DFT results

a free-standing (011) film of 8 cation layers cut from polar orthorhombic (Pca21) Hf0.5Zr0.5O2, polar axis c, Hf and Zr in alternate planes, at -3% biaxial strain, bare by r2SCAN+rVV10 (remark: not checked against measurements) → in-plane stress along the cell's 5.09 Å edge (of the equally strained bulk crystal, positive if tensile) -13.63 GPa, in-plane stress perpendicular to the cell's 5.09 Å edge (of the equally strained bulk crystal, positive if tensile) -11.32 GPa, in-plane shear stress magnitude along the cell's 5.09 Å edge (of the equally strained bulk crystal) 0.10 GPa